Simulation summary

Formula & Theory & Remark & Thermal conductivity (Allen-Feldman, 300 K) [W/m-K] & Coefficient of thermal diffusivity at 300 K [mm²/s] \\
\hline
amorphous (HfO2)0.705(TiO2)0.242(Nb2O5)0.053 & r2SCAN+rVV10 & a learned potential made the glass; this method failed its lab check; its conductivities tend to be low & 0.852 & 0.337 \\